Calculated properties

We ran rev-vdW-DF2 on CH₃C(CH₂)NC(a) → CH₃C(CH)NC(a) + H(a) on NiSi(111)-Ni/Si (remark: this method missed its lab check; the surface itself rearranges; the barrier may be far too high, as the path may not begin at the reactant's lowest pose) and found that its activation barrier relative to the adsorbed reactant is 1.44 eV.
When the reaction Ru(tmm)(CO)3 → Ru(tmm)(CO)2* + CO* (Ru(tmm)(CO)3 = tricarbonyl(trimethylenemethane)ruthenium) on TiN (100), bare (1.16 nm² surface unit cell, gas-phase pressure of 10 Pa) is calculated with transition-state theory on optB88-vdW//r2SCAN+rVV10 (remark: r2SCAN+rVV10 missed its lab check on sticking probabilities; the product can fall back, so it assumes a further step that takes 1 s), the lg(r_net / s⁻¹) per site, competing pathways excluded, T = 150 °C is 2.3, the lg(r_net / s⁻¹) per site, competing pathways excluded, T = 250 °C is -0.7, the lg(r_net / s⁻¹) per site, competing pathways excluded, T = 350 °C is -2.7 and the lg(r_net / s⁻¹) per site, competing pathways excluded, T = 450 °C is -4.2.
We ran rev-vdW-DF2 on a bilayer of α-In2Se3-type In2S3 (fourfold side down) in AbBcA CaAbC stacking (anion positions in capital letters, lowest atomic plane first) (remark: not checked against measurements; rough, as the gap is nearly or fully closed; a layer's own planes slip at some shifts, so it may keep its form only by symmetry) and found that its valence band edge Ev relative to the vacuum above the top surface is -7.189 eV and its CBM vs. vacuum (top surface) is -7.188 eV.
We ran r2SCAN on the tetragonal (P42/nmc) phase of ZrO₂ doped with Sr on 3.12% of cation sites, with 1.56% of the O sites vacant for charge compensation (epitaxial constraint: polar phase (111), biaxial strain -2%, orientation of lowest energy for this phase, 1 SQS, Zr₃₁SrO₆₃) (remark: the same calculation in r2SCAN+rVV10 missed its lab check; the tetragonal cell is distorted, and is tetragonal only on average) and found that its εr^S (static, mean) is 36.9, its static ε^S33 in the film frame, fourfold axis at ~55° to the film normal is 38.6, its lowest principal static dielectric constant at constant strain is 20.3, its intermediate principal value of the clamped static dielectric tensor is 43.9 and its largest principal static dielectric constant at fixed strain is 46.4.
We ran ωB97M(2)//PBE0-D3(BJ) on the gas-phase reaction Sc(OtBu)3 + NH3 → Sc(NH2)(OtBu)2 + tBuOH (remark: not checked against measurements) and found that its reaction enthalpy ΔHr at T = 298 K is 79.6 kJ mol⁻¹.
We ran RPBE on rhenium at the Σ13 (510)[001] symmetric tilt boundary of body-centered cubic Mo (area per solute atom of 0.76 nm²) (remark: only its sign in r2SCAN was checked against measurements) and found that its Rice-Wang change in cleavage work per impurity atom (negative when embrittling), impurity left in place on cleavage is 0.21 eV.
We ran RPBE + Boltzmann transport on orthorhombic Mg₂Cu in Fddd (a < b < c axis setting) (remark: the same calculation in r2SCAN missed its lab check) and found that its phonon-limited electrical resistivity along a at 295 K is 5.33 μΩ·cm, its ρph along the b axis at 295 K is 6.37 μΩ·cm, its electron-phonon resistivity at 295 K along [001] is 7.32 μΩ·cm and its ρph,avg at 295 K (average over directions) is 6.24 μΩ·cm.
When the second transition state in the aqueous cleavage of the Al-N bond of Al(OH)2(H2O)-NHAl(OH)2(H2O) (a cluster model of AlN) by HF2⁻ with NH4⁺ (3 further explicit waters, etchant at 1 mol/L, its parts already together, a path on which the metal first binds the new group; at this point: Al-F forms) is calculated with B3LYP-D4/C-PCM, the d(Al–N) for the bond to the leaving group is 1.968 Å, the magnitude of the imaginary frequency ν‡ is 112 1/cm, the bond-forming Al–F distance is 2.696 Å and the ∠(incoming group···central atom–leaving group) is 78 °.
We ran r2SCAN+rVV10 on the etch step COF2(g) → COF (on 1 O and 1 Ti) + F (on 1 Ti) (COF2 breaking its C-F bond) on clean anatase TiO₂(101) surface (computational cell spanning 1.16 nm² in the surface plane) and found that its ZPE(adsorbed reactant state) − ZPE(separated reactants) is 0.04 eV and its zero-point term in the energy of reaction, referenced to the separated reactants is 0.03 eV.
When Mg on In's site next to a vacancy of O in bixbyite In2O3 in Ia-3 (charge +2, spin 1/2, on the In site with 6 O at a mean 2.19 Å, about C1 symmetry, nucleus: In with 6 O at 2.17 to 2.19 Å, 3.68 Å from the atom with the most spin) is calculated with DD-PBE0 on HSE06 geometries (remark: the isotropic part lacks core polarization), the isotropic hyperfine coupling constant a_iso for ¹¹⁵In is -47.3 MHz and the anisotropic ¹¹⁵In hyperfine interaction constant b (A∥ = a + 2b) is -0.94 MHz.
When an F atom (bonded to 3 Zr of the surface) of reacted F2 (split into 2 × F (on Zr)) on bare monoclinic-phase ZrO₂ (1̄11) substrate (at a coverage of 0.75/nm²) is calculated with r2SCAN+rVV10 (remark: other products may be lower), the minimum adsorbate–substrate bond length d(F–Zr) is 2.15 Å, the longest F–Zr bond length to the surface is 2.45 Å and the Δz above the uppermost heavy atom of the adsorbate-free surface is -0.4 Å.
When *N₂H₄ → *NH₂NH + *H on Ir(111) predosed with fluorine to 7.8 atoms nm⁻² (1.03 nm² of surface per periodic cell) is calculated with harmonic transition-state theory on r2SCAN+rVV10//rev-vdW-DF2 (remark: the same calculation in rev-vdW-DF2 missed its lab check on clean surfaces' barriers; the barrier may be too high, as the path starts above the reactants' lowest state; any barrier to entering the layer is left out), the log10 of the reactive sticking probability at 300 °C, assuming no blocking by the layer is 0.0.
We ran HSE06 on La on Hf's site in a stack of monoclinic HfO2(010) between TiN(001) electrodes (4.5 Å from the electrode's outer plane at interface 1, in the monoclinic HfO2, at a site bonded to 6 O, 9.4×10¹³ per cm²) (remark: one site in one model; the defect moves or rebonds away from this site) and found that its defect charge state in electronic equilibrium with the electrode is -1 e, its electron transfer to the electrode from the defect (QTAIM/Bader), number of electrons is -0.51, its nearest-neighbor distance of the La atom, to O is 2.28 Å and its Bader effective charge of the La atom (negative = electrons gained) is 2.26 e.
We ran r2SCAN+rVV10 on a free-standing (011) slab of monoclinic (P21/c) HfO₂ with 8 cation layers (3 HCl adsorbed on each surface per 37 Å² cell) (remark: not checked against measurements) and found that its cation sublattice layer spacing L1–L2 (L1 at the surface, both faces averaged) is 1.533 Å, its cation sublattice layer spacing L2–L3 (L1 at the surface, both faces averaged) is 2.125 Å, its cation sublattice layer spacing L3–L4 (L1 at the surface, both faces averaged) is 1.548 Å and its cation sublattice layer spacing L4–L5 (L1 at the surface, both faces averaged) is 2.138 Å.
When bis(cyclopentadienyl)ruthenium adsorbed on a full inhibitor layer of acetylacetone (enol) (bound by Hacac + NH2* → C5H7O2* + NH3; 3.4 per nm²), less one molecule per cell, on a-Si₃N₄ with 4.3 NH₂/nm² and 4.3 NH/nm² (cell footprint 1.16 nm²) is calculated with transition-state theory on HSE06-D3(BJ)//r2SCAN+rVV10 (remark: not checked against measurements; one patch of a glass that a learned potential made; the slab has a lower form; with estimated vibrations), the Arrhenius parameter Ea of molecular desorption at 250 °C is 0.62 eV, the log10 of the rate coefficient for molecular desorption in s⁻¹ at 150 °C is 8.9, the log10 of the rate coefficient for molecular desorption in s⁻¹ at 250 °C is 10.3 and the log10 of the rate coefficient for molecular desorption in s⁻¹ at 350 °C is 11.3.
When an O atom (bonded to C; one of 5 alike) of intact adsorbed W(CO)6 on bare a-InGaZnO₄ (at a coverage of 0.86/nm²) is calculated with r2SCAN+rVV10 (remark: one small patch, and a learned potential made the glass; a bond of the surface opens), the bond length d(O-C) is 1.15 Å and the Δz above the uppermost heavy atom of the adsorbate-free surface is -1.0 Å.
We ran PBEsol ΔSCF on r2SCAN+rVV10 geometries on an F atom (in F3Ge; bonded to Ge, and to Cu of the surface; one of 2 alike) of reacted GeF4 (split into F3Ge (on Cu) and F (on Cu)) on adsorbate-free Cu(111) (at a coverage of 1.14/nm²) (remark: its lab check passed, but had no case like this; other products may be lower) and found that its binding energy Eb of the fluorine 1s level with respect to the Fermi energy after calibration to one experimental line is 684.07 eV.
We ran r2SCAN+rVV10 on monoclinic (P21/c) HfO2 with Nd on 12.5% of the cation sites and compensating vacancies on 3.12% of the O sites (stress-free, one quasi-random Hf28Nd4O62 cell) (remark: not checked against measurements) and found that its shortest axis of the pseudocubic unit cell is 5.162 Å, its intermediate edge length of the pseudocubic cell is 5.223 Å and its largest pseudocubic lattice parameter is 5.313 Å.
We ran r2SCAN on a (101̄1)-oriented surface of hexagonal SiC (silicon carbide) in P6₃mc (4H polytype, 15.5 Å slab, relaxed in the 1×1 cell, cut between atomic planes 0.48 Å apart, with Si outermost on one side and C on the other, on the side cut with C outermost, for the Si atom 0.90 Å below the outermost atom) (remark: may depend on the slab's thickness) and found that its outward relaxation relative to the bulk-terminated position is 0.07 Å, its displacement parallel to the surface from the ideal bulk site is 0.14 Å, its QTAIM atomic charge is 2.71 e, its shortest Si-C interatomic distance is 1.833 Å and its magnetic moment on the atom is 0.02 Bohr magnetons.
We ran LDA on a rutile TiO₂ supercell (8 formula units) containing 1 interstitial H plus 1 Al substituting for Ti (lowest-energy configuration found, (001) film under +2% biaxial strain, space group P1, ideal rutile axes with a ≤ b, single domain, constant strain, 0 K) (remark: the same calculation in r2SCAN+rVV10 missed its lab check; undoped rutile TiO2 comes out much too soft) and found that its relative permittivity normal to the film between −1 and +1 MV/cm is 140, its out-of-plane polarization change ΔP⊥ under a field of 1 MV/cm applied in the stiffer sense is 12.25 μC/cm2 and its out-of-plane energy storage density at 1 MV/cm (stiffer polarity) is 5.80 J/cm³.
We ran optB88-vdW//r2SCAN+rVV10 on the reaction C2H3O2* + H2O → AcOH + OH* at a full inhibitor layer of acetic acid (bound by AcOH + OH* → C2H3O2* + H2O; 5.6 per nm²) on Cu₂O(100) with 5.6×10¹⁴ cm⁻² bridging OH (copper native oxide model) (cell footprint 1.43 nm²) (remark: r2SCAN+rVV10 missed its lab check on layers' densities and losses; the reference surface relaxed to a lower form; the top comes before the co-reactant splits) and found that its surface reaction barrier starting from the adsorbed state is 0.85 eV and its transition-state energy relative to the separated reactants is 0.47 eV.
We ran RPBE//r2SCAN+rVV10 on the reaction PH3(g) → PH2* + H* (dissociative adsorption; PH2 goes to the Ga rest atom and H to the Ga adatom) at an adatom and the nearest rest atom (bare Ga and bare Ga) on bare GaN(0001)-2×2 surface with Ga adatoms (cell cross-section 1.05 nm² parallel to the surface) (remark: r2SCAN+rVV10 missed its lab check on barriers) and found that its barrier height referenced to the adsorbed state is 0.69 eV, its transition-state energy relative to the separated reactants is 0.24 eV and its reverse barrier is 1.05 eV.
When interstitial P in cubic Y2O3 in Ia-3 (with the pure elements as reservoirs) is calculated with HSE06 (remark: a lower state may be missing; an unsure finite-size correction; not checked against measurements), the ΔEf(q = +5) with the Fermi energy at the VBM is -10.62 eV.
When a defect pair of interstitial Li and S incorporated on the O sublattice in wurtzite zinc(II) oxide (charge +1, atom: S with 4 Zn at 2.25 to 2.27 Å and 1 Li at 2.57 Å, part of the defect) is calculated with r2SCAN, the QTAIM atomic charge of S in the ground state is -1.01 e.